DFT results

VCoNiGa (I-4m2)
functional: r2SCAN
wavelength (dip in reflectance): 460 nm
reflectance (dip in reflectance): 50 %

Sr2RhSi3 (Fmmm)
functional: r2SCAN
wavelength (dip in reflectance): 520 nm
reflectance (dip in reflectance): 36 %

LaMgCuAu (F-43m)
functional: r2SCAN
wavelength (dip in reflectance): 470 nm
reflectance (dip in reflectance): 44 %

CuBSe2 (C2/m)
functional: r2SCAN
wavelength (dip in reflectance): 520 nm
reflectance (dip in reflectance): 14 %

NbCoSi (P4/nmm)
functional: r2SCAN
wavelength (dip in reflectance): 420 nm
reflectance (dip in reflectance): 48 %

Nb4InAlC2 (P-6m2)
functional: r2SCAN
wavelength (dip in reflectance): 630 nm
reflectance (dip in reflectance): 43 %

Sm2CoGa8 (P4/mmm)
functional: r2SCAN
wavelength (dip in reflectance): 480 nm
reflectance (dip in reflectance): 59 %

Ba5Ga5Sn (P-6m2)
functional: r2SCAN
wavelength (dip in reflectance): 470 nm
reflectance (dip in reflectance): 46 %